formula; space group; functional; result
tetragonal CoMnZn; #107; r2SCAN meta-GGA; electronic DOS at the Fermi energy 0.45 per eV per atom
tetragonal Au3Zr2; #129; r2SCAN meta-GGA; incompressibility 151 GPa
tetragonal As2Pd2Sr; #129; r2SCAN meta-GGA; "elastic stiffness constant C11 134 GPa; elastic stiffness constant C12 64.5 GPa; elastic stiffness constant C13 81.9 GPa; elastic stiffness constant C33 146 GPa; elastic stiffness constant C44 34.0 GPa; elastic stiffness constant C66 23.4 GPa"
tetragonal Au2GaMg3; #123; r2SCAN meta-GGA; "ε2 at 3 eV excluding the intraband (Drude) term 4.9; ε2 at 5 eV excluding the intraband (Drude) term 2.5"
orthorhombic B2TaW; #38; r2SCAN meta-GGA; "CIE L* 77; CIE a* 0.00; yellowness (b*) 5; C* 5"
tetragonal GdRhSi2Tc; #119; r2SCAN meta-GGA; "ε2 at 0.5 eV excluding the intraband (Drude) term 36; ε2 at 0.75 eV excluding the intraband (Drude) term 24; ε2 at 1 eV excluding the intraband (Drude) term 21; ε2 at 1.25 eV excluding the intraband (Drude) term 13; ε2 at 1.5 eV excluding the intraband (Drude) term 15; ε2 at 2 eV excluding the intraband (Drude) term 21"
rhombohedral HgK2P2Rb2; #166; r2SCAN+rVV10; "P 3p PDOS per atom integrated over occupied states 4.6; phosphorus 3p band centre (filled states only, valence band top at zero) -0.93 eV"
tetragonal EuSrTl2; #123; r2SCAN meta-GGA; "Eu 5d PDOS per atom integrated over occupied states 1.5; band center ε_5d − EF of occupied Eu states -2.81 eV; Eu 4f PDOS per atom integrated over occupied states 6.9; band center ε_4f − EF of occupied Eu states -0.42 eV; Tl 6s PDOS per atom integrated over occupied states 1.5; band center ε_6s − EF of occupied Tl states -6.59 eV"
hexagonal Pd2PtRh; #194; r2SCAN meta-GGA; "ε2 at 0.5 eV excluding the intraband (Drude) term 201; ε2 at 0.75 eV excluding the intraband (Drude) term 119; ε2 at 1 eV excluding the intraband (Drude) term 67; ε2 at 1.25 eV excluding the intraband (Drude) term 41; ε2 at 1.5 eV excluding the intraband (Drude) term 31; ε2 at 2 eV excluding the intraband (Drude) term 21"
monoclinic CsN2O6; #15; r2SCAN meta-GGA; magnetization M 0.1 μB per atom
monoclinic Au4Pd3Ti2; #12; r2SCAN meta-GGA; elastic stiffness constant C46 -2.7 GPa
orthorhombic O7SeTe2; #31; r2SCAN+rVV10; "electric field gradient Vzz at Te -44.3 ×10²¹ V/m²; asymmetry parameter η of the Te EFG tensor 0.12; electric field gradient Vzz at Se -4.17 ×10²¹ V/m²; asymmetry parameter η of the Se EFG tensor 0.04"